Computed values

compound; space group; system; functional; remark; result
HfZr3S6Se2; P2/m, no. 10; -; r2SCAN+D3(BJ); -; ΔEf -1.80 eV atom⁻¹
AgGe2As3(010) surface; Cc, no. 9; 18.3 Å thick layer; LDA; -; calculated E_gap 0.00 eV
MgHgS2; Cm; (010) surface, 6.2 Å film; HSE06; -; "mean NN distance 2.421 angstrom; slab thickness d between the centres of the outermost atoms 4.446 angstrom; closest atom–atom distance 2.366 angstrom"
Ru3Rh(100) surface; Imm2, no. 44; 5.4 Å thick layer; r2SCAN; -; surface energy γ 3.35 J m-2
SnCdSe2; P4/mmm, no. 123; substitutional Sb on the Cd site, 1-in-8 replacement; r2SCAN; -; DOS within ~0.4 eV of EF 0.168 states/eV per atom
Y2NiF8(001) surface; C2/m, no. 12; 8.6 Å thick layer; PBEsol; -; E_vac − E_CBM 3.93 eV
permanganate of potash (KMnO4); Pnma, no. 62; (001) surface plane, 3.7 Å thick layer; PBEsol; -; E_vac − E_CBM 5.27 eV
In3Ga3Al2P8; Pm; -; HSE06; -; "calculated largest Eg near the Fermi energy 1.889 eV; calculated energy gap between occupied and unoccupied states 1.889 eV"
LaScNi4; F-43m; Ta substituting for Sc, 1 in 4; PBEsol; -; substitution energy E_sub 2.00 eV
MgTiCu4; F-43m, no. 216; neutral Cu vacancy, 24-atom cell, μi = μi(pure element); MS2; doubtful: it includes the strain energy of another functional's geometry; energy of formation 1.55 eV
Au2Ag6Sb; Immm, no. 71; -; HSE06; doubtful: it includes the strain energy of another functional's geometry; ΔEf -0.01 eV atom⁻¹
Sb3Te2Se2; C2/m, no. 12; -; r2SCAN; -; "length of lattice vector a 14.15 angstrom; cell length b 4.225 angstrom; lattice constant c 7.422 angstrom; D_calc 5.849 g/cm³; mean NN distance 2.876 angstrom; interaxial angle β in the conventional cell 95.30 deg"
Sc3Au2Cu(101) surface; P4/mmm, no. 123; 12.6 Å thick layer; PBEsol; -; work function φ 3.51 eV
ZnInAsSe; R3m, no. 160; -; HISS; -; calculated E_gap 1.30 eV
Be2Y2SiO7; P-42_1m, no. 113; neutral Y self-interstitial, 48 atoms per supercell; mBEEF; -; "cell spin magnetic moment 1 μ_B; maximum local spin moment 0.575 μ_B"
MgZn2SSe2(100) surface; I-4m2, no. 119; 7.9 Å thick layer; r2SCAN; -; calculated minimum direct band gap 2.802 eV